diamond cubic Si [Fd-3m], interstitial Zn, charge +1, 1 unpaired electron, no free-carrier scattering, 1e20 defects/cm³ by HSE06 (partly with r2SCAN force constants) + T-matrix and Boltzmann transport (remark: the same calculation in r2SCAN missed its lab check on dopants that give free carriers; leaves out scattering by the defect's spin or reorientation) => 200 K lattice thermal conductivity 118 W m⁻¹ K⁻¹, 400 K lattice thermal conductivity 63.9 W m⁻¹ K⁻¹, 600 K lattice thermal conductivity 45.2 W m⁻¹ K⁻¹
MoCl5 on Co(0001) with every fcc hollow filled by H, molecular adsorption, coverage 1.19 nm⁻² by r2SCAN+rVV10 (remark: partly dissociated, with a bond stretched by over 18%) => surface deformation energy 0.89 eV, distortion energy of the adsorbate, E_dist,ads 0.79 eV, interaction energy between the deformed adsorbate and the deformed surface -2.61 eV, nonlocal dispersion component of E_ads -0.52 eV, change in zero-point vibrational energy on adsorption 0.00 eV, largest harmonic wavenumber of the adsorbed species 428 cm-1
Be + S system (two neutral atoms in free space), zero of energy at infinitely separated atoms, lowest electronic state obtained by scalar-relativistic PBE0 (remark: not checked against measurements) => V(r = 0.7 Å) 73.90 eV, V(r = 0.8 Å) 49.20 eV, V(r = 0.9 Å) 33.05 eV, V(r = 1 Å) 21.11 eV, V(r = 1.1 Å) 12.18 eV, V(r = 1.2 Å) 5.889 eV
Li2AgIn [F-43m, cubic], r2SCAN lattice parameters and atomic positions by r2SCAN + SOC => Sharvin conductance per unit area through the (001) plane 0.768 ×10¹⁵ S/m², Sharvin conductance per unit area through the (110) plane 0.748 ×10¹⁵ S/m², Sharvin conductance per unit area through the (111) plane 0.772 ×10¹⁵ S/m²
Ge in place of one W atom 3.1 Å below the Si-terminated tetragonal WSi2(112) surface by RPBE on rescaled rev-vdW-DF2 geometries (remark: the same calculation in rev-vdW-DF2 missed its lab check on pure metals; metastable, as a structure with a displaced host atom lies lower) => substitution energy of Ge for W relative to bulk Ge and bulk W 3.31 eV, energy of segregation from the corresponding site 5.1 Å deep to this site (negative if favorable) -0.63 eV
gas-phase dissociative electron attachment e⁻ + MgMe → Mg + CH3⁻ by r2SCAN-D4//ωB97X-D3(BJ) (remark: not checked against measurements) => thermodynamic threshold energy at 0 K 1.28 eV
the gas-phase dissociative electron attachment e⁻ + SiCl(NH2) → Si(NH2)⁻ + Cl by r2SCAN-D4//ωB97X-D3(BJ) (remark: not checked against measurements; a ground state's spin is unsure) => thermodynamic threshold energy at 0 K 4.30 eV
gas-phase dissociative electron attachment e⁻ + WO2(OiPr)2 → WO2(OiPr)⁻ + OiPr by r2SCAN-D4//ωB97X-D3(BJ) (remark: not checked against measurements) => thermodynamic threshold energy at 0 K 2.90 eV
trigonal lithium niobate, Cu incorporated on the Li sublattice by HSE06 (remark: a charge may not be stable; the carriers may be the host's own; a further charge may be stable; this method missed its lab check) => highest stable charge q 4 e
N on O's site in amorphous In-Ga-Zn oxide (In:Ga:Zn = 1:2:1), mean over sites by HSE06 (remark: a learned potential made the glass; not checked against measurements, and a related check on crystals missed; a single hole may be bound too weakly) => effective U of the defect 0.06 eV
Mn at the coincidence interface of Rh(111) with cubic (3C) SiC(111) terminated by Si, one impurity atom per 0.75 nm², near-coincidence match of 4:3 surface cells, in-plane rotation 30°, misfit accommodated by straining SiC 0.7% and 0.7% by r2SCAN (remark: not checked against measurements; an idealized interface, with no sites tried inside the SiC; the conductor would break within itself first; includes a transfer of charge that parted faces wouldn't have) => free-surface segregation energy, solute on the SiC fracture surface, referenced to a substitutional site in bulk rhodium (negative if bound) 0.74 eV
CH3O on Rh(211) by RPBE//rev-vdW-DF2 (remark: the same calculation in rev-vdW-DF2 missed its lab check) => formation energy referenced to gas-phase CH4, H2O and H2 1.11 eV
bare W(110) surface, reaction Zr(NMe2)4 → C8H23N4Zr* + H* (by C-H scission; Zr(NMe2)4 = tetrakis(dimethylamido)zirconium) at a full inhibitor layer of aniline (bound by aniline → C6H6N* + ½ H2; 2.0 per nm²), simulation cell cross-section 1.48 nm² by rev-vdW-DF2//r2SCAN+rVV10 (remark: not checked against measurements; its electronic state is in doubt) => activation barrier from the adsorbed state 0.55 eV
amorphous GaZnO_x (Ga/Zn = 5/1), O atom (of a hydroxyl; neighbours Ga at 1.89 Å (which has 5 O), Ga at 1.90 Å (5 O); H at 1.004 Å; 1.0 Å from the defect) at interstitial H (charge +1; as a hydroxyl; nearest metals Zn at 2.4 Å, Ga at 2.6 Å, Ga at 2.6 Å, Zn at 2.8 Å and Zn at 2.8 Å) by HSE06 ΔSCF on r2SCAN geometries (remark: a learned potential made the glass; without the cell's charged background, about 0.2 eV higher per unit of positive charge) => O 1s XPS binding energy shift vs. the mean over O atoms in the defect-free film 0.75 eV
the gas-phase dissociative electron attachment e⁻ + NbO(NH2) → NbO + NH2⁻ by B2GP-PLYP-D3(BJ)//ωB97X-D3(BJ) (remark: not checked against measurements) => thermodynamic threshold energy at 0 K 3.00 eV
alpha-germanium telluride, Ti interstitial defect by r2SCAN+rVV10 with HSE06 band edges (remark: a lower state may be missing; a further charge may be stable; this method missed its lab check) => lowest stable charge state 0.00 e
gas-phase reaction AlMe2Et → AlHMe2 + C2H4 by PBE0-D3(BJ) => imaginary frequency of the transition state (absolute value) 611 cm-1, breaking C-H bond length in the transition state 1.759 Å, breaking Al-C bond length in the transition state 2.163 Å, dTS(Al-H), forming bond 1.670 Å
cleavage of the WCl3(OH)–Cl bond in gas-phase WCl4(OH) by r2SCAN-D4//ωB97X-D3(BJ) (remark: not checked against measurements) => bond dissociation energy at 0 K 3.39 eV
4H-SiC [P63mc], interstitial Ti, 4H polytype, charge +1, spin 3/2, about C3v symmetry, nucleus: C with 4 Si at 1.88 to 1.89 Å, 5.0 Å from the atom with the most spin, mean of 3 alike by HSE06 => A(¹³C) principal value (smallest in magnitude) 4.25 MHz, intermediate-magnitude principal value of the ¹³C hyperfine tensor 4.28 MHz, principal ¹³C hyperfine coupling constant of largest magnitude 5.10 MHz, core spin-polarisation contribution to the ¹³C Fermi contact term -0.08 MHz
Zn in place of Al at the 180° domain wall on (10-10) in wurtzite AlN, the zigzag inversion boundary IDB*, charge -1, one defect per 93 Å² of wall, wall moving held flat by r2SCAN on r2SCAN+rVV10 geometries (remark: not checked against measurements) => domain-wall motion barrier without the defect, for the same wall area 3.110 eV
OH-terminated amorphous HfO2 (6.7 OH nm⁻²), (cyclopentadienyl)tris(dimethylamido)hafnium adsorbed on a full inhibitor layer of butanoic acid (bound by nPrCOOH + OH* → C4H7O2* + H2O; 5.0 per nm²), less one molecule per cell,, simulation cell cross-section 1.19 nm² by transition-state theory on ωB97M-V//r2SCAN+rVV10 (remark: not checked against measurements; one patch of a glass that a learned potential made; with estimated vibrations) => activation energy of non-dissociative desorption at 250 °C (Arrhenius) 1.05 eV, log10 of the first-order rate constant for molecular desorption in s⁻¹ at 150 °C 6.6, log10 of the first-order rate constant for molecular desorption in s⁻¹ at 250 °C 9.0, log10 of the first-order rate constant for molecular desorption in s⁻¹ at 350 °C 10.6
rutile (titanium dioxide), F incorporated on the O sublattice, charge 0, spin 1/2, about Cs symmetry, nucleus: Ti with 6 O at 1.91 to 2.03 Å, 3.54 Å from the atom with the most spin by HSE06 => Voronoi atomic spin population ρ 0.016 electrons, PAW-sphere s spin population of the atom 0.001 electrons, local p-channel spin population (PAW-sphere projection) 0.001 electrons, d-orbital spin population in the atom's PAW sphere 0.017 electrons
Cu atom inserted into amorphous Hf41Si11N48, seeded in the largest open-volume sites and relaxed, site-averaged by r2SCAN (remark: not checked against measurements; a learned potential made the glass) => solution energy referenced to bulk Cu 0.59 eV
amorphous In2O3, O atom (bonded to 4 In; 2.67 Å from the defect) at interstitial H (charge -1; as H on metal; nearest metals In at 1.9 Å, In at 1.9 Å, In at 2.7 Å, In at 2.7 Å and In at 3.4 Å) by LAK on r2SCAN geometries (remark: such values missed their lab check; a learned potential made the glass; usually not the lowest form at this charge; includes a lasting rearrangement of the glass) => ¹⁷O QCC (C_Q) 3.43 MHz
bare (100) face of TiN, reaction [C4H9S]* + RuO4 → [C4H9S]ORuO3* at a full inhibitor layer of butanethiol (bound by BuSH → C4H9S* + ½ H2; 5.6 per nm²), supercell area 1.78 nm², p_gas = 10 Pa by transition-state theory on rev-vdW-DF2//r2SCAN+rVV10 (remark: not checked against measurements; from a constrained structure, not a true saddle; other bonds change too; the reference layer relaxed to a lower form; the top may be a constrained point on the way into the layer; with estimated vibrations) => log10 of the reverse rate constant in s⁻¹ at 250 °C -11.7
the gas-phase dissociation MeSH → CH3 + SH, parent molecule: methanethiol by B2GP-PLYP-D3(BJ)//ωB97X-D3(BJ) (remark: not checked against measurements) => bond dissociation energy at 0 K 3.02 eV
Au self-diffusion along the Σ5 (310)[001] symmetric tilt boundary in fcc Au by PBEsol (remark: the same calculation in r2SCAN missed its lab check) => E_f(V_Au) 0.14 eV, Au self-interstitial formation energy 0.90 eV
gaseous HfCpMe2⁺, singlet, cation of: (cyclopentadienyl)dimethylhafnium by ωB97X-D3(BJ) => Hirshfeld charge on Hf 0.95 e, Hirshfeld charge on the Cp ligand 0.25 e, Hirshfeld charge on each CH3 ligand -0.10 e
gaseous TaOI2⁻, triplet, anion of: diiodooxotantalum by ωB97X-D3(BJ) (remark: a ground state's spin is unsure) => R_Ta–O 1.728 Å, centre-to-ligand Ta–I distance 2.729 Å, I-Ta-I bond angle 126 deg, ∠I–Ta–O 117 deg
Si-Si cleavage reaction between F⁻(aq) and the SiH2(OH)-Si(OH)3 cluster model of silicon, 1 M etchant, 3 more waters treated explicitly, associative channel by PBE0-D3(BJ)/SMD//B3LYP-D4 (remark: this method missed its lab check) => ΔG‡ at 25 °C (maximum rise in G from the reactants or any prior minimum) 79.3 kJ/mol, decadic logarithm of the Eyring–Polanyi rate per bond in s⁻¹ at 25 °C with etchant at 1 mol dm⁻³ -1.1
dissociation of adsorbed CH3OH into adsorbed CH2OH and H on the Al/Rh-terminated RhAl(110) surface by r2SCAN+rVV10//rev-vdW-DF2 (remark: the same calculation in rev-vdW-DF2 missed its lab check) => activation energy (Ea) relative to the adsorbed reactant state 0.85 eV, TS energy vs. gas-phase reactant 0.07 eV
the aqueous conversion of [In(C3H3O4)(H2O)5]²⁺ (octahedral, singlet, ligand bound by 1 carboxyl O, protonated at carboxyl O) to [In(C3H3O4)(H2O)5]²⁺ (pentagonal bipyramidal, singlet, ligand bound by 2 carboxyl O, protonated at carboxyl O), ligand, in any protonation state: malonate by PBE0-D3(BJ)/SMD//B3LYP-D4 with no outer waters (remark: not checked against measurements) => standard Gibbs energy difference (products − reactants) at 25 °C 15.1 kJ/mol